Calculated properties

MACE-MPA-0 (machine-learned potential) run on Ta6AlSiC4 (P-6m2), neutral Ta vacancy (site 2 of 3), 48-atom cell, from the pure elements finished: E_form = 3.62 eV
PBE run on ZrTiSi4 (F222), neutral Si vacancy (next to 9 Si, 3 Ti and 2 Zr), 36-atom cell, from the pure elements (remark: doubtful: it includes the strain energy of another functional's geometry) finished: E_form = 2.09 eV
PBE run on Y2Sc2InN5 (#12), neutral H_i defect, 30-atom supercell, elemental reference states finished: E_form = 0.79 eV
PBEsol run on cesium silver indium chloride double perovskite (#225), neutral V_Cl defect, 30-atom supercell, elemental reference states finished: E_form = 2.39 eV
SevenNet-l3i5 (machine-learned potential) run on CoNiSi4 (#166), neutral V_Co defect, 24-atom supercell, elemental reference states finished: E_form = 2.10 eV
RPBE+D3 run on CuAu-I ordered In0.5Ga0.5As, neutral Ga_As defect, 32-atom supercell at +1.5% equibiaxial strain parallel to (001), pure elements as reservoirs (remark: doubtful: it includes the strain energy of another functional's geometry) finished: E_form = 1.76 eV
SCAN run on ordered W0.75Mo0.25S2 (#25), neutral V_W defect (site 2 of 3), 24-atom supercell, elemental reference states (remark: doubtful: it includes the strain energy of another functional's geometry) finished: E_form = 6.29 eV
PET-OMat-S+D3(BJ) (machine-learned potential) run on ordered InTe0.25Se0.5S0.25 (#160), neutral S_In defect (site 1 of 4), 32-atom supercell, elemental reference states finished: E_form = 1.84 eV
PBE run on PtSeTe (#156), neutral Te_Se defect, 27-atom supercell, elemental reference states (remark: doubtful: it includes the strain energy of another functional's geometry) finished: E_form = 0.29 eV
SCAN run on ordered Sn0.5Ge0.25Si0.25O2 (#65), neutral H_i defect, 24-atom supercell, elemental reference states (remark: doubtful: it includes the strain energy of another functional's geometry) finished: E_form = 1.03 eV
PBEsol run on CaAg (#63), neutral V_Ag defect, 24-atom supercell, Ag-rich conditions finished: E_form = 0.80 eV
PBEsol run on Ba2BiSbO4Cl2 (#38), neutral V_Cl defect (21-fold site), 30-atom supercell, elemental reference states (remark: doubtful: it includes the strain energy of another functional's geometry) finished: E_form = 4.09 eV